DFT results

A Ga atom (bonded to 5 O; to 4 O without the defect; 2.39 Å from the defect) at interstitial H (charge -1; as a hydroxyl; nearest metals Ga at 2.4 Å, Ga at 2.7 Å, In at 2.7 Å, Ga at 2.9 Å and Ga at 3.6 Å) in amorphous In-Ga mixed oxide with a molar In-to-Ga ratio of 1:5 was studied in r2SCAN (remark: not checked against measurements; a learned potential made the glass; metals trap two of the electrons, and in HSE06 such forms are almost never as stable as charge +1; includes a lasting rearrangement of the glass; without the cell's charged background, about 0.2 eV higher per unit of positive charge; with the core hole its sign may differ), where its initial-state Ga 1s binding energy relative to the average for gallium in the defect-free film equals -0.57 eV and its initial-state Ga 1s core-level binding energy shift relative to the same atom in the defect-free structure equals -0.31 eV. An O atom (neighbours Zn at 1.96 Å (which has 4 O), Zn at 2.01 Å (4 O), Zn at 2.04 Å (4 O), In at 2.27 Å (5 O); 2.68 Å from the defect) at interstitial H (charge 0; as H on metal; nearest metals Zn at 1.7 Å, Zn at 2.1 Å, Zn at 2.8 Å, Zn at 3.0 Å and Zn at 3.1 Å) in amorphous In-Zn mixed oxide with a molar In-to-Zn ratio of 1:3 was studied in HSE06 on r²SCAN geometries (remark: a learned potential made the glass; the structure isn't a minimum in HSE06; this form is never the stable one in HSE06), where its local s spin magnetization inside the PAW sphere equals 0.004 electrons and its p-projected spin density integrated over the atomic PAW sphere equals 0.064 electrons.